Simulation summary

r2SCAN run on ordered CaAl1.5Ga0.5B2O7 (R3, No. 146) finished: energy of mixing from CaAl2B2O7 and CaGa2B2O7 in the R-3c structure = -0.388 meV/atom
BEEF-vdW run on ordered CaAl0.5Ga1.5B2O7 (R3, No. 146) (remark: doubtful: it includes the strain energy of another functional's geometry) finished: energy of mixing from CaAl2B2O7 and CaGa2B2O7 in the R-3c structure = -0.325 meV/atom